crystal & symmetry & system & functional & remark & result \\
\hline
the gas-phase dissociative electron attachment e⁻ + InMe(OH2) → InMe⁻ + H2O & - & - & CCSD(T)//ωB97X-D3(BJ) & not checked against measurements & thermochemical threshold at 0 K 0.06 eV \\
hydroxylated anatase TiO$_2$(001) with 4.7 terminal OH/nm² after adsorption of 6.2 HCl/nm² & - & cell area 1.28 nm² & r2SCAN+rVV10 & from a provisional projection & pre-modification mean ICOHP of the back bonds to Ti that survive, at surface O that becomes bonded to 1 added H -6.20 eV; avg. ICOHP (O–Ti back bonds, intact), after modification, surface O bound to 1 added H -3.69 eV \\
the Σ39 (752)[-111] symmetric tilt grain boundary in bcc Ta & - & - & r²SCAN & this method missed its lab check & grain boundary formation energy 1.352 J/m2; ΔV/A 0.10 Å \\
ordered Hf$_{0.5}$Zr$_{0.5}$O$_2$ & #7 & substitutional strontium impurity at the hafnium site neighboring a substitutional carbon impurity at the oxygen site, polar orthorhombic phase, Hf and Zr in alternate (001) planes, charge +4, at a 3-fold site of O, C1 symmetry, local vibrational mode: the 3rd highest of 5, mostly of atoms other than the defect's C & HSE06 at r2SCAN's lattice & its lab check passed, but had no case like this; the structure changed as it relaxed & harmonic vibrational frequency 1144 cm-1 \\